Calculated properties

Nb2CAl MAX phase (P63/mmc), neutral Nb vacancy, 32-atom cell, from the pure elements
functional: PET-OMAD-S (machine-learned potential)
defect formation enthalpy ΔH$_f$: 4.00 eV

β-Si$_3$N$_4$, neutral V$_{N}$ (site 2 of 2), 28-atom cell, Si-rich
functional: SevenNet-l3i5 (machine-learned potential)
defect formation enthalpy ΔH$_f$: 3.31 eV

W$_2$AlN (P6$_3$/mmc), neutral V$_{W}$, 32-atom cell, from the pure elements
functional: LDA
remark: doubtful: it includes the strain energy of another functional's geometry
defect formation enthalpy ΔH$_f$: 0.54 eV

tetragonal WSi2 (I4/mmm), neutral W-on-Si antisite, under -1.2% of biaxial strain in the (001) plane, 27-atom cell, W-rich
functional: PET-OMAD-S (machine-learned potential)
defect formation enthalpy ΔH$_f$: 2.56 eV

InGaSSe (P$\bar{6}$m2), neutral V$_{S}$, 32-atom cell, from the pure elements
functional: PBE+D3(BJ)
remark: doubtful
defect formation enthalpy ΔH$_f$: 2.33 eV

TiWTaC3 (Pm), neutral Ti vacancy (site 1 of 2), 24-atom cell, from the pure elements
functional: AM05
remark: doubtful: it includes the strain energy of another functional's geometry
defect formation enthalpy ΔH$_f$: 5.39 eV

Mg$_2$CdZnO$_4$ (P3m1), neutral V$_{Zn}$, 32-atom cell, from the pure elements
functional: LDA
defect formation enthalpy ΔH$_f$: 6.59 eV

Ga5InN6 (P3m1), neutral N vacancy (site 2 of 6), 48-atom cell, from the pure elements
functional: r²SCAN+D4
defect formation enthalpy ΔH$_f$: 1.69 eV

GeSi$_2$ (C2/m), neutral V$_{Ge}$, 36-atom cell, Si-rich
functional: optB86b-vdW
remark: doubtful: it includes the strain energy of another functional's geometry
defect formation enthalpy ΔH$_f$: 3.25 eV

InGaAlAs3 (P3m1), neutral In-on-Ga antisite, 24-atom cell, from the pure elements
functional: PET-MAD-S 1.6 (machine-learned potential)
defect formation enthalpy ΔH$_f$: 0.15 eV

BiSbTe$_3$ (R3m), neutral Sb$_{Bi}$, 35-atom cell, from the pure elements
functional: PET-OMat-S+D3(BJ) (machine-learned potential)
defect formation enthalpy ΔH$_f$: 0.23 eV

HfCoNiSi$_2$ (I$\bar{4}$m2), neutral V$_{Hf}$, 25-atom cell, from the pure elements
functional: PET-OMat-S (machine-learned potential)
defect formation enthalpy ΔH$_f$: 3.64 eV

InAlSe3 (R3c), neutral In vacancy, 30-atom cell, from the pure elements
functional: PBE
remark: doubtful
defect formation enthalpy ΔH$_f$: 3.62 eV

Al$_2$TeSe, neutral V$_{Te}$ in a sheet, 36-atom cell, from the pure elements
functional: MACE-MPA-0+D3(BJ) (machine-learned potential)
defect formation enthalpy ΔH$_f$: 1.78 eV

β-Ge3N4 (P63/m), neutral N vacancy (site 1 of 2), 28-atom cell, Ge-rich
functional: PBE
defect formation enthalpy ΔH$_f$: 2.44 eV

Al$_2$O$_3$ (R3m), neutral V$_{Al}$ (5-fold site), 35-atom cell, O-rich
functional: PBEsol
defect formation enthalpy ΔH$_f$: 3.82 eV

breithauptite (NiSb), neutral V$_{Ni}$, 48-atom cell, Sb-rich
functional: PBEsol
remark: doubtful: it includes the strain energy of another functional's geometry
defect formation enthalpy ΔH$_f$: 0.28 eV

Ga$_2$Al$_2$SbPAs$_2$ (Fmm2), neutral V$_{Ga}$, 32-atom cell, from the pure elements
functional: r2SCAN
defect formation enthalpy ΔH$_f$: 3.64 eV

AuZn (P6$_3$/mmc), neutral V$_{Au}$, 32-atom cell, Au-rich
functional: WC
remark: doubtful: it includes the strain energy of another functional's geometry
defect formation enthalpy ΔH$_f$: 1.04 eV

Ta$_3$Ge$_2$Si$_4$ (C2), neutral Ge$_{Ta}$ (10-fold site), 27-atom cell, from the pure elements
functional: PBE
defect formation enthalpy ΔH$_f$: 3.99 eV

ZrTiN$_2$O (Cc), neutral V$_{N}$ (site 1 of 2), 30-atom cell, from the pure elements
functional: SevenNet-l3i5+D3(BJ) (machine-learned potential)
defect formation enthalpy ΔH$_f$: 3.51 eV

ZnAl6 (R-3m), neutral N interstitial, 28-atom cell, Al-rich
functional: LDA
remark: doubtful: it includes the strain energy of another functional's geometry
defect formation enthalpy ΔH$_f$: -2.06 eV

Mg$_2$TiGeO$_6$ (R3), neutral Cu$_{i}$, 40-atom cell, from the pure elements
functional: LDA
defect formation enthalpy ΔH$_f$: 4.08 eV

ZnTe (F-43m), neutral Te vacancy, 32-atom cell, Te-rich
functional: MACE-MPA-0 (machine-learned potential)
defect formation enthalpy ΔH$_f$: 3.06 eV

LiTi$_2$S$_4$ (Fd$\bar{3}$m), neutral V$_{Ti}$, 28-atom cell, from the pure elements
functional: rVV10
remark: doubtful: it includes the strain energy of another functional's geometry
defect formation enthalpy ΔH$_f$: 3.98 eV

Mo$_2$SSe$_3$ (P3m1), neutral Li$_{i}$, 24-atom cell, from the pure elements
functional: LDA
remark: doubtful: it includes the strain energy of another functional's geometry
defect formation enthalpy ΔH$_f$: -0.69 eV

YScInN$_3$ (I4mm), neutral V$_{N}$ (next to 1 In, 4 Sc and 1 Y), 30-atom cell, from the pure elements
functional: r²SCAN+rVV10
defect formation enthalpy ΔH$_f$: 3.20 eV

Al$_2$AsSb (P3m1), neutral Al$_{As}$ (site 2 of 3), 48-atom cell, from the pure elements
functional: MACE-MPA-0 (machine-learned potential)
defect formation enthalpy ΔH$_f$: 2.22 eV

NaOH (Pbcm), neutral Li$_{i}$, 24-atom cell, from the pure elements
functional: MACE-MPA-0 (machine-learned potential)
defect formation enthalpy ΔH$_f$: -0.61 eV

In$_5$AlN$_2$Sb$_4$ (Pm), neutral Cu$_{i}$, 24-atom cell, from the pure elements
functional: MACE-MPA-0 (machine-learned potential)
defect formation enthalpy ΔH$_f$: 0.45 eV

HgZnSSe (P3m1), neutral V$_{Hg}$ (next to 3 S and 1 Se), 32-atom cell, from the pure elements
functional: PBEsol
remark: doubtful
defect formation enthalpy ΔH$_f$: 1.68 eV

WMoN$_2$ (Pmm2), neutral V$_{Mo}$, 32-atom cell, from the pure elements
functional: PET-MAD-S 1.6 (machine-learned potential)
defect formation enthalpy ΔH$_f$: -1.69 eV